Calculated properties

formula & space group & functional & volume [A^3/atom] \\
\hline
CdInBiTe & Cmmm & r2SCAN+rVV10 & 38.3 \\
SrLuCuFeO5 & P4mm & r2SCAN+U & 12.2 \\